First-principles data

We ran DFT-HSE06 on S on O's site next to a vacancy of O in monoclinic HfO2 (space group P21/c) (in its lowest form at each charge) (remark: not checked against measurements) and found that its lowest principal value of the force dipole tensor at defect charge q = +2, Fermi level at the top of the valence band (positive when it dilates the crystal) is 6.4 eV, its intermediate principal component of the defect elastic dipole in charge state +2, Fermi energy at the valence-band maximum, positive for a defect that expands the host is 11.9 eV and its P$_1$ in the +2 charge state for E$_F$ = E$_v$ (elastic dipole principal values ordered P$_1$ ≥ P$_2$ ≥ P$_3$, positive for dilatation of the crystal) is 16.3 eV.
We ran DFT-HSE06 on B on Ga's site next to Zn on Ga's site in wurtzite GaN (space group P63mc) (in its lowest form at each charge) (remark: not checked against measurements) and found that its lowest eigenvalue of the elastic dipole tensor in charge state 0 (positive for lattice expansion) is -11.5 eV, its middle principal value of the elastic dipole tensor P$_{ij}$ at q = 0 (positive = expands the crystal) is -7.3 eV and its maximum eigenvalue of the elastic dipole tensor P$_{ij}$ for q = 0 (positive = expansive) is 1.1 eV.
When the vacancy-Ti pair (V$_{Si}$–Ti$_{Si}$) in 4H-SiC (space group P6$_3$mc) (ground-state structure at each charge state q) is calculated with DD-r2SCAN (remark: not checked against measurements), the lowest principal value of the force dipole tensor at defect charge q = -2, Fermi level at the top of the valence band (positive when it dilates the crystal) is 7.7 eV, the intermediate principal component of the defect elastic dipole in charge state -2, Fermi energy at the valence-band maximum, positive for a defect that expands the host is 12.6 eV and the P$_1$ in the -2 charge state for E$_F$ = E$_v$ (elastic dipole principal values ordered P$_1$ ≥ P$_2$ ≥ P$_3$, positive for dilatation of the crystal) is 15.3 eV.
We ran DFT-r2SCAN on Pb on Al's site in alpha-Al2O3 (space group R-3c) (in its lowest form at each charge) (remark: not checked against measurements) and found that its lowest principal value of the force dipole tensor at defect charge q = -1, Fermi level at the top of the valence band (positive when it dilates the crystal) is 16.6 eV, its intermediate principal component of the defect elastic dipole in charge state -1, Fermi energy at the valence-band maximum, positive for a defect that expands the host is 38.8 eV and its P$_1$ in the -1 charge state for E$_F$ = E$_v$ (elastic dipole principal values ordered P$_1$ ≥ P$_2$ ≥ P$_3$, positive for dilatation of the crystal) is 38.8 eV.